Simulation summary

Crystal  Space group  Case  Method  ΔH_f [eV atom⁻¹]
Hf3S2Se6Zr  Pm, #6  sheet, layer count 1  rVV10  -1.29